Q: What does PBE0-D3(BJ)//ωB97X-D3(BJ) give for gaseous SnF4(thf) (name: tetrafluoro(tetrahydrofuran)tin) (remark: not checked against measurements)?
A: The VIE is 11.26 eV, the IP_ad (cation is a complex of weakly interacting fragments) is 9.78 eV, the electron affinity at the fixed neutral geometry is 0.40 eV, the electron affinity (adiabatic, anion in loosely held pieces) is 1.84 eV and the VDE of the anion (dissociated into weakly bound fragments) is 4.24 eV.

Task: estimate the PBE0-D3(BJ)//ωB97X-D3(BJ) result for gaseous Co(allyl) (name: (allyl)cobalt) (remark: not checked against measurements).
Answer: VIE 6.69 eV, adiabatic IP 6.59 eV and electron affinity at the fixed neutral geometry 0.75 eV

Q: What does B2GP-PLYP-D3(BJ)//ωB97X-D3(BJ) give for gaseous GeHBr2 (name: dibromogermyl radical) (remark: not checked against measurements)?
A: The VIE is 8.85 eV, the adiabatic IP is 7.89 eV, the electron affinity at the fixed neutral geometry is 2.21 eV, the adiabatic electron affinity Eea is 3.07 eV and the vertical detachment energy of the anion is 3.63 eV.

Q: What does CCSD(T)//ωB97X-D3(BJ) give for gaseous Ge(NH2)4 (name: tetraaminogermane) (remark: not checked against measurements)?
A: The VIE is 9.33 eV and the adiabatic IP is 8.69 eV.

Task: estimate the PBE0-D3(BJ)//ωB97X-D3(BJ) result for gaseous SnMe3(Me-amd) (name: (N,N'-dimethylacetamidinato)trimethyltin) (remark: not checked against measurements).
Answer: VIE 7.31 eV and adiabatic IP 6.96 eV

Task: estimate the ωB97M-V//ωB97X-D3(BJ) result for gaseous SnMe3(SiH3) (name: trimethyl(silyl)tin) (remark: not checked against measurements).
Answer: VIE 9.22 eV and adiabatic IP 8.37 eV

Q: What does B2GP-PLYP-D3(BJ)//ωB97X-D3(BJ) give for gaseous c-C5F10 (name: decafluorocyclopentane)?
A: The VIE is 12.75 eV, the adiabatic IP is 11.80 eV and the adiabatic electron affinity Eea is 0.71 eV.

Task: estimate the ωB97M-V//ωB97X-D3(BJ) result for gaseous PMe2(iPr) (name: isopropyldimethylphosphine).
Answer: VIE 8.35 eV

Q: What does CCSD(T)//ωB97X-D3(BJ) give for gaseous Ca(allyl) (name: (allyl)calcium) (remark: not checked against measurements)?
A: The VIE is 5.39 eV, the adiabatic IP is 5.31 eV, the electron affinity at the fixed neutral geometry is 0.84 eV, the adiabatic electron affinity Eea is 0.92 eV and the vertical detachment energy of the anion is 0.97 eV.

Q: What does B2GP-PLYP-D3(BJ)//ωB97X-D3(BJ) give for gaseous Hf(OH)3 (name: trihydroxohafnium) (remark: not checked against measurements)?
A: The VIE is 6.62 eV, the adiabatic IP is 6.42 eV, the electron affinity at the fixed neutral geometry is 0.33 eV, the adiabatic electron affinity Eea is 0.46 eV and the vertical detachment energy of the anion is 1.12 eV.

Task: estimate the r²SCAN-D4//ωB97X-D3(BJ) result for gaseous SbHMe2 (name: hydridodimethylantimony) (remark: not checked against measurements).
Answer: VIE 8.66 eV and adiabatic IP 8.18 eV

Q: What does PBE0-D3(BJ)//ωB97X-D3(BJ) give for gaseous BBr3 (name: boron tribromide)?
A: The VIE is 10.21 eV and the adiabatic IP is 10.20 eV.